{"compound": "hexagonal Rb4CuAsBr3", "space_group": "P-6m2", "method": "PET-OMat-S (machine-learned potential)", "elastic constant C44 [GPa]": 0.92}
{"compound": "trigonal Cu2GaAlO4", "space_group": "P-3m1", "system": "+2.4% biaxial strain in the (10-10) plane", "method": "DFT (PBEsol)", "remark": "without LO-TO splitting", "highest zone-center phonon frequency [cm-1]": 738}